When the reaction Ru(tmm)(CO)3 → Ru(tmm)(CO)2* + CO (Ru(tmm)(CO)3 = tricarbonyl(trimethylenemethane)ruthenium) at a full inhibitor layer of acetic acid (bound by AcOH + OH* → C2H3O2* + H2O; 3.4 per nm²) on amorphous SiO2 with 4.1 OH per nm² (1.45 nm² cell, gas at 10 Pa) is calculated with transition-state theory on rev-vdW-DF2//r2SCAN+rVV10 (remark: not checked against measurements; from a constrained structure, not a true saddle; one patch of a glass that a learned potential made; the constraint may raise the top; the slab has a lower form; with estimated vibrations), the log10[k(250 °C)/s⁻¹] for the adsorbed precursor state reacting is -8.7.
We ran transition-state theory on ωB97M-V//r2SCAN+rVV10 on the reaction O-H* + HfCp(NMe2)3 → O-Hf(C5H5)(NMe2)2* + HNMe2 (HfCp(NMe2)3 = (cyclopentadienyl)tris(dimethylamido)hafnium) at a full inhibitor layer of butylamine (bound by BuNH2 + OH* → C4H10N* + H2O; 4.2 per nm²) on amorphous HfO2 with 6.7 OH/nm² (1.19 nm² periodic slab, gas held at 10 Pa) (remark: not checked against measurements; a higher saddle may lie on the way; from a constrained structure, not a true saddle; one patch of a glass that a learned potential made; the true top may be higher; with estimated vibrations) and found that its log10[k(250 °C)/s⁻¹] for the adsorbed precursor state reacting is -20.9.
When the reaction [C2H3O2]* + Ru(dmpd)2 → dmpd* + [C2H3O2]Ru(dmpd) (Ru(dmpd)2 = bis(2,4-dimethylpentadienyl)ruthenium) at a full inhibitor layer of acetic acid (bound by AcOH + NH2* → C2H3O2* + NH3; 4.3 per nm²) on amorphous Si3N4 surface with 4.3 NH2 nm⁻² and 4.3 NH nm⁻² (1.16 nm² periodic slab, gas held at 10 Pa) is calculated with transition-state theory on HSE06-D3(BJ)//r2SCAN+rVV10 (remark: not checked against measurements; from a constrained structure, not a true saddle; its edge-sharing tetrahedra may be unusually reactive; one patch of a glass that a learned potential made; the slab has a lower form; with estimated vibrations), the log10[k(250 °C)/s⁻¹] for the adsorbed precursor state reacting is -43.5.